Computed values

Crystal, Symmetry, System, Method, WF [eV]
CsK3, P63/mmc, (11-20) surface, r²SCAN, 2.10
CaLa4O2N3, R-3m, (0001) surface, r²SCAN+rVV10, 2.97
Ti5N2, C2/c, (100) surface, r²SCAN, 3.89
NbGe, P213, (100) surface, r²SCAN, 4.08